When triclinic CrMoTa₄Ti₄ (space group P-1) is calculated with PET-MAD-S 1.6 (machine-learned potential), the volume is 17 Å³/atom.
When tetragonal AgCdTiZn (space group P4mm) is calculated with PET-OMAD-S (machine-learned potential), the volume is 16 Å³/atom.
When AgZn2InO4 (space group I-42m) (-3% uniaxial strain along [110]) is calculated with PBEsol+U, the volume is 13 Å³/atom.
When hexagonal dihafnium sulfide (Hf₂S) (space group P6₃/mmc) is calculated with MACE-MPA-0 (machine-learned potential), the volume is 20 Å³/atom.
When TiHfGaAl (space group Pmmm) is calculated with DFT-HSE06, the volume is 17 Å³/atom.
We ran r2SCAN+SOC on TiMo3C2P2 (space group P3m1) and found that its volume is 13 Å³/atom.
We ran rVV10 on cubic CuGaLaSc (space group F-43m) and found that its volume is 23 Å³/atom.
We ran DFT-PBEsol on Lu2ZnC (space group P63/mmc) and found that its volume is 19 Å³/atom.